Computed values

According to r2SCAN+rVV10, an O atom (in OS; bonded to S, and to Si of the surface) of reacted SOCl2 (split into OS (on Si) and 2 × Cl (on Si)) on clean Si(100)-p(2×2) surface with asymmetric dimers (coverage 0.85 per nm²) (remark: other products may be lower) has a r(O-S) of 1.71 Å, an O–Si bond length to the surface of 1.68 Å and a vertical offset Δz from the highest non-H atom of the pre-adsorption surface of 1.1 Å. At the RPBE//r2SCAN+rVV10 level, the etch step *OH + *OH → *O + H2O(g) (H2O forming from OH and a neighbouring OH; once the site has reacted with 2 HCl) on clean tetragonal SrTiO3(001) with SrO as the outermost layer (1.21 nm² cell) (remark: not checked against measurements; the initial surface may have a lower form; the product is barely a minimum) shows a ΔE to the adsorbed final state, prior to desorption of 0.29 eV. According to r2SCAN-D4/SMD//B3LYP-D4, the aqueous cleavage of the Si-O bond of Si(CH(CH3)2)(OH)2-OSiH3 (a cluster model of a low-k film or a silane's monolayer) by acid hydrolysis with H3O⁺ (3 further explicit waters, etchant at 1 mol/L, associative path) (remark: this method missed its lab check; in ωB97M-V/SMD it lies below a neighboring minimum, so is no barrier from that side; probably too high, as the hydronium must stay beside the bond) has a ΔG(separated reactants → TS1) for Si-O formation with 2 H transfers at 25 °C of 90.3 kJ/mol and a ΔG(TS2, Si–O cleavage + H transfer) vs. separated reactants at 25 °C of 87.0 kJ/mol. At the harmonic transition-state theory on rev-vdW-DF2 level, *BH2Cl → *BHCl + *H over Mo(321) (remark: this method missed its lab check on barriers; further bonds break past the saddle) shows a log10 of the forward rate constant in s⁻¹ at 200 °C of 12.3, a log10 of the forward rate constant in s⁻¹ at 300 °C of 12.5, a log10 of the forward rate constant in s⁻¹ at 400 °C of 12.7, a log10 of the reverse rate constant in s⁻¹ at 300 °C, per site at unit coverages of 8.4 and a log₁₀ of the surface reaction probability per collision from the gas phase at 300 °C of 0.0. At the HSE06 level, a near-interface H_i at the GaN(0001)/pseudomorphic Al0.5Ga0.5N interface (5.3 Å into the GaN from interface 1, the Ga face, (0001), of GaN against Al0.5Ga0.5N, bonded to 1 N at charge +1, bonded to 3 Ga at charge -1) (remark: one site in one model; shallow levels aren't counted) shows an energetically favoured charge state with EF at the top of the GaN valence band of 1 e and a lowest-energy charge state with the Fermi level at the GaN CBM of -1 e. At the RPBE level, the C49-ZrSi2(001)/Cl (7.3 nm⁻²)/C49-ZrSi2(001) structure (listed from the bottom up, close-packed rows parallel) (remark: the same calculation in r2SCAN missed its lab check; an idealized interface; the parted faces rebuild; a lower structure may exist) shows a W_sep at the weakest cut of 0.18 J m⁻². According to LC-ωPBE-D3(BJ)/SMD//B3LYP-D4, the aqueous cleavage of the Si-B bond of Si(OH)3-BH3⁻ (a cluster model of boron-doped silicon) by water (3 further explicit waters, in pure water, an alternative to the lowest path found, direct path with no adduct) (remark: this method missed its lab check) has a free energy of activation ΔG_act (25 °C, max. rise from reactants or any prior minimum) of 140.8 kJ/mol. At the r²SCAN level, a substitutional Ta impurity at the Al site in corundum (Al2O3) (in its lowest form at each charge) (remark: not checked against measurements) shows a charge-state transition level (+/0) referenced to the VBM of 4.75 eV, a pressure coefficient of ε(+1/0) − EV of 6 meV/GPa and a ∂(E_CBM − ε(+1/0))/∂P of 43 meV/GPa. At the PBE0-D3(BJ)//ωB97X-D3(BJ) level, the protonolysis reaction SiH2I2(g) + HCOOH(g) → SiH2IOCHO(g) + HI(g) shows a molar reaction enthalpy ΔrH at T = 298 K of 4.3 kJ/mol. At the HSE06 level, O in an interstitial position in β-Si3N4 (P63/m) (neutral) shows an on-site force constant of O along the softest direction of 5.8 eV/Å², an intermediate principal value of the onsite force-constant tensor Φii of the oxygen atom of 14.2 eV/Å² and an on-site force constant of O along the stiffest direction of 28.0 eV/Å². According to PW6B95-D3(BJ)//ωB97X-D3(BJ), the gas-phase ligand exchange Cu(Me-amd) + Si2H6 → CuH + CH3NC(CH3)N(CH3)SiH2SiH3 (Me-amd: N,N'-dimethylacetamidinate) (remark: not checked against measurements; the saddle lies below the separated products) has an enthalpic barrier at 298 K from infinitely separated reactants along the singlet reaction path of -74.9 kJ/mol. According to HSE06-D3(BJ)//r2SCAN+rVV10, the reaction Al (adatom) + Ga (top layer) → Al (top layer) + Ga (adatom) (incorporation of an adatom) on clean GaN(10-10) (1.32 nm² cell) (remark: not checked against measurements) has an E_incorp (negative if energetically favourable) of -1.67 eV. At the PBE0-D3(BJ)/SMD//B3LYP-D4 level, the aqueous cleavage of the B-N bond of B(OH)2-NHB(NH2)2 (a cluster model of boron nitride) by HF with H3O⁺ (3 further explicit waters, etchant at 1 mol/L, its parts already together, associative path) (remark: this method missed its lab check) shows a reactant-complex free energy at 25 °C, referenced to the free reactants of -21.2 kJ/mol, a relative Gibbs energy of TS1 (B-F bond forming and H transfer, 25 °C, separated reactants taken as zero) of 23.0 kJ/mol, a Gibbs free energy of the first intermediate (adduct) relative to the separated reactants at 25 °C of -4.3 kJ/mol, a ΔG of TS2 vs. separated reactants (H transfer, 25 °C) of 5.5 kJ/mol, a ΔG(IM2) relative to isolated reactants (adduct, T = 25 °C) of -22.8 kJ/mol and a Gibbs free energy of TS3 (B-N bond cleavage) relative to the separated reactants at 25 °C of -18.6 kJ/mol. According to PBEsol on r2SCAN+rVV10 geometries, a perovskite SrTiO3/CaTiO3 (111) superlattice (1 and 1 cation planes in turn, stress-free, space group Pmn21, pseudocubic axes a ≤ b ≤ c) (remark: not checked against measurements) has a ⟨Z*aa⟩ of Sr of 2.46 e, a ⟨Z*bb⟩ of Sr of 2.51 e, a mean strontium Born dynamical charge along c of 2.51 e, a ⟨Z*aa⟩ of Ca of 2.48 e, a ⟨Z*bb⟩ of Ca of 2.51 e and a mean calcium Born dynamical charge along c of 2.51 e. According to optB88-vdW//rev-vdW-DF2, the reaction CH3CHO* → CH3CO* + H* on Cu(111) (remark: the same calculation in rev-vdW-DF2 missed its lab check) has an Ea from the adsorbed reactant of 0.88 eV and an ETS − E(gas-phase reactant) of 0.47 eV. According to HSE06, Fe on Hf's site in HfZrO4 (Pc) (an ordered alloy, in its lowest form at each charge) (remark: the supercell may bias an open shell's anisotropy; not checked against measurements) has a ΔE_form at ε_vol = -1.5% (hydrostatic), q = -1, EF at VBM of -18 meV, a ΔE_form at ε_vol = +1.5% (hydrostatic), q = -1, EF at VBM of 9 meV, an E_form(ε_biax = -2%) − E_form(ε_biax = 0), (001) plane, q = -1, EF = EV of -97 meV, an E_form(ε_biax = +2%) − E_form(ε_biax = 0), (001) plane, q = -1, EF = EV of 0 meV, a formation energy change ΔE_form at the VBM for defect charge -1 (uniaxial stress ∥ [100], -1% strain) of -19 meV and a formation energy change ΔE_form at the VBM for defect charge -1 (uniaxial stress ∥ [100], +1% strain) of 7 meV. According to scalar-relativistic MP2, an isolated pair of neutral Tc and Hf atoms (lowest electronic state found, relative to the separate atoms) (remark: not checked against measurements) has an interaction energy at a separation of 0.4 Å of 7075.3 eV, an interaction energy at a separation of 0.45 Å of 4946.4 eV, an interaction energy at a separation of 0.5 Å of 3467.4 eV, an interaction energy at a separation of 0.6 Å of 1815.1 eV, an interaction energy at a separation of 0.7 Å of 1024.4 eV and an interaction energy at a separation of 0.8 Å of 594.2 eV. At the transition-state theory on HSE06-D3(BJ)//r2SCAN+rVV10 level, benzenethiol adsorbed on a-SiO2 (4.1 OH/nm²) (1.45 nm² cell, gas at 10 Pa) (remark: not checked against measurements; one patch of a glass that a learned potential made; the slab has a lower form) shows a common logarithm of the fraction of sites occupied by the intact molecule at equilibrium at 250 °C, disregarding reactions of -3.5. According to transition-state theory on ωB97M-V//PBE0-D3(BJ), the gas-phase reaction In(vinyl)3 → InH(vinyl)2 + C2H2 (remark: not checked against measurements) has a log10 of the HPL rate constant k∞ in s⁻¹ at 200 °C of -10.5, a log10 of the HPL rate constant k∞ in s⁻¹ at 300 °C of -6.1 and a log10 of the HPL rate constant k∞ in s⁻¹ at 400 °C of -3.0. According to rev-vdW-DF2, WO2(CH3)Cl/W(110) (remark: this method missed its lab check; some starts fell apart, so it may be short-lived) has a reaction energy of formation from solid tungsten and the gases CH4, HCl, H2O and H2 of -3.34 eV. According to r2SCAN + Boltzmann transport with a constant relaxation time, D03 Cu3Al (r2SCAN structure) (remark: this method missed its lab check on Hall coefficients for a constant mean free path; the lattice has imaginary phonons at 295 K in one or more functionals) has a weak-field ordinary Hall coefficient at 295 K of 0.250 ×10⁻¹⁰ m³/C. At the r2SCAN+rVV10 level, Y-Ta co-doped m-HfO2 (P21/c), 6.25 cat% Y and 6.25 cat% Ta (clamped to the polar phase's (001) plane at -2% biaxial strain, in its own lowest orientation, one quasi-random Hf28Y2Ta2O64 cell) shows a mean Bader net atomic charge on yttrium of 2.23 e, a mean Bader net atomic charge on hafnium of 2.71 e, a mean Bader net atomic charge on tantalum of 3.03 e and a mean Bader net atomic charge on oxygen of -1.35 e. At the transition-state theory on ωB97M-V//r2SCAN+rVV10 with a CCSD(T) cluster correction level, the reaction Si2H6(g) → Si2H5* + H* (dissociative adsorption; Si2H5 goes to the Ge atom and H to the Si atom) at the two atoms of one dimer (bare Si and bare Ge) on 2×1-reconstructed Si(001), otherwise H-terminated (2.36 nm² cell) (remark: r2SCAN+rVV10 missed its lab check on barriers) shows a log10 r (r in s⁻¹ per free site), from the gas phase at 1 Torr and 400 °C of 2.6, a log10 r (r in s⁻¹ per free site), from the gas phase at 1 Torr and 600 °C of 2.4, a log10 r (r in s⁻¹ per free site), from the gas phase at 1 Torr and 800 °C of 2.4, a log10 r (r in s⁻¹ per free site), from the gas phase at 1 Torr and 1000 °C of 2.4, a log10 k_ads→TS (k in s⁻¹) at 400 °C of 9.8 and a log10 k_ads→TS (k in s⁻¹) at 600 °C of 10.4. According to DD-r2SCAN, a substitutional Cl impurity at the P site in cubic GaP (in its lowest form at each charge) (remark: not checked against measurements) has a charge-state transition level (2+/0) referenced to the VBM of 1.56 eV, a pressure coefficient of ε(+2/0) − EV of -23 meV/GPa and a ∂(E_CBM − ε(+2/0))/∂P of 6 meV/GPa.